## amorphous InGaZnO4 (cooled at 3 K/ps), Zn atom (bonded to 4 O at 1.94 to 2.12 Å), defect-free, quenched sample 1
HSE06 on r2SCAN geometries results
remark: such values missed their lab check; a learned potential made the glass
quadrupole coupling C_Q of ⁶⁷Zn: 16.2 MHz

## bare Ru(0001), surface Ru atom (bonded to 9 Ru, and to Cl of the adsorbate; level with the adsorbate-free surface's top heavy atom; one of 5 alike) beside reacted SiMeCl3 (split into CH3Cl2Si (on Ru) and Cl (on Ru)), coverage 0.99 per nm²
r2SCAN ΔSCF on r2SCAN+rVV10 geometries results
remark: its lab check passed, but had no case like this; other products may be lower
core-level Ru 3d5/2 binding energy (from the Fermi level, calibrated to one measured line): 279.74 eV
core-level Ru 3d5/2 binding-energy shift (relative to the substrate's own line): -0.25 eV
initial-state part of the Ru 3d5/2 shift (relative to the substrate's own line): -0.20 eV
final-state (screening) part of the Ru 3d5/2 shift (relative to the substrate's own line): -0.05 eV

## the reaction CH3CH2OH* → CH3CHOH* + H* on Mo(110) precovered with 10.7 F per nm², 1.12 nm² cell
r2SCAN+rVV10//rev-vdW-DF2 results
remark: the same calculation in rev-vdW-DF2 missed its lab check on clean surfaces' barriers; the layer has a lower arrangement that the search missed; the barrier may be too high, as the path starts above the reactants' lowest state; the layer rearranges into a higher form than its reference, and a lower one may exist; any barrier to entering the layer is left out
energy of the transition state relative to the gas-phase reactant: -0.15 eV

## amorphous SiO2 with 4.1 OH per nm², reaction O-H* + Hf(OtBu)4 → O-Hf(OtBu)3* + tBuOH (Hf(OtBu)4 = tetrakis(tert-butoxo)hafnium) at a full inhibitor layer of trimethoxy(propyl)silane (bound by Si(nPr)(OMe)3 + H* → SiC5H13O2* + CH4O; 2.8 per nm²), less one molecule per cell,, 1.45 nm² cell, gas at 10 Pa
transition-state theory on optB88-vdW//r2SCAN+rVV10 results
remark: not checked against measurements; crowded by its periodic images; one patch of a glass that a learned potential made; the slab has a lower form; with estimated vibrations
Arrhenius activation energy of the reaction from the adsorbed state (250 °C): 1.58 eV
log10 of the rate constant of the reaction from the adsorbed state in s⁻¹ (250 °C): -7.1

## 180° polarization domain wall on the (100) plane of orthorhombic HfO2 (space group No. 29, Pca2_1), with polar layers in register and the tetragonal pattern intact, strained +1% biaxially in the plane normal to the polar axis
PBEsol results
remark: not checked against measurements
wall energy: 216.9 mJ/m²
barrier for the whole wall to move one step (with oxygen staying in its cation tetrahedron): 126.6 mJ/m²
change in polarization across the wall (with oxygen staying in its cation tetrahedron): 102.0 μC/cm²

## Si-I, (Ge_Si–Co_i) defect complex, charge +1, spin 1, about C2v symmetry, nucleus: Co with 9 Si at 2.42 to 2.75 Å and 1 Ge at 2.77 Å, part of the defect and with the most spin
DD-PBE0 on HSE06 geometries results
remark: transition-metal guests' couplings missed their lab check; the orbital term is left out, and may be large
isotropic ⁵⁹Co hyperfine coupling a: -108 MHz
axial ⁵⁹Co hyperfine coupling b (A∥ = a + 2b): 0.99 MHz